DFT results

| Formula | Space group | System | Theory | Remark | Formation energy from the elements [eV per atom] | experiment |
|---|---|---|---|---|---|---|
| orthorhombic Hf3Ge3N8 | Imm2, no. 44 | - | r2SCAN | doubtful | -0.80 | - |
| monoclinic InAlO3 | C2/m, no. 12 | - | PBEsol | - | -2.30 | - |
| rhombohedral Ba3MgZn2B3O9F3 | R3, no. 146 | - | SevenNet-l3i5 (machine-learned potential) | - | -2.72 | - |
| orthorhombic ScInN2 | Pmmn, no. 59 | - | r²SCAN+rVV10 | doubtful: it includes the strain energy of another functional's geometry | -1.12 | - |
| GeSiO4 | Cmmm | - | PBE | - | -2.04 | - |
| tetragonal RuNi2Si6 | I4/mmm, no. 139 | - | PBEsol | doubtful: it includes the strain energy of another functional's geometry | -0.41 | - |
| CrNbS2Se2 | P2/m | - | rev-vdW-DF2 | - | -0.80 | - |
| orthorhombic SnCSi10 | C222, no. 21 | - | PBEsol | - | 0.12 | - |
| rhombohedral Sc3AlGa4S12 | R3, no. 146 | - | LDA | doubtful: it includes the strain energy of another functional's geometry | -1.19 | - |
| monoclinic Bi4Se3S2Te | Cm, no. 8 | - | PBE | doubtful: it includes the strain energy of another functional's geometry | -0.30 | - |
| Tl2VCS | P-6m2 | - | LDA | - | 0.28 | - |
| CuPt-ordered InAlP2 | - | - | PBE | - | -0.41 | - |
| Ga3AsSb2 | P3m1 | - | MACE-MPA-0 (machine-learned potential) | - | -0.20 | - |
| monoclinic HfTe3 (hafnium tritelluride) | P2_1/m, no. 11 | two-dimensional crystal, 1L nanosheet | PET-OMat-S (machine-learned potential) | doubtful: it includes the strain energy of another functional's geometry | -0.63 | - |
| tetragonal HfSnO4 | I4_1/amd, no. 141 | - | vdW-DF-cx | doubtful: it includes the strain energy of another functional's geometry | -2.51 | - |
| hexagonal WPb2 | P6_222, no. 180 | - | PBEsol | - | 1.02 | - |
| tetragonal In3P2As | I4/mmm, no. 139 | - | PBEsol | - | -0.04 | - |
| monoclinic RuRhO4 | P2_1/c, no. 14 | - | MACE-MPA-0 (machine-learned potential) | - | -1.07 | - |
| trigonal SnO2 (tin dioxide) | P3_121, no. 152 | - | PBE | doubtful: it includes the strain energy of another functional's geometry | -1.32 | SnO2 (tetragonal, P42/mnm): formation enthalpy -580.7 kJ/mol (298 K) |
| SnGeS4 | P2/m | - | PBE+D3(BJ) | - | -0.42 | - |
| monoclinic Hf2GeSiO8 | C2/m, no. 12 | - | r2SCAN | doubtful: it includes the strain energy of another functional's geometry | -3.01 | - |
| In2TeS2 | Cc | - | r²SCAN+SOC | - | -0.62 | - |
| tetragonal TaNbSe8I | I422, no. 97 | - | r2SCAN | doubtful: it includes the strain energy of another functional's geometry | -0.63 | - |
| V6Bi3Sb | R3m | - | rev-vdW-DF2 | doubtful: it includes the strain energy of another functional's geometry | 0.09 | - |